single Ru adatom on the Cu_0.75Sb_0.25 top layer of Cu(100) by r2SCAN+rVV10 (remark: this method missed its lab check on metal adatoms; the adatom is metastable, as it's lower once it enters or rearranges the surface; the added element's arrangement is assumed) -> adsorption energy from the free atom (negative if bound) -3.519 eV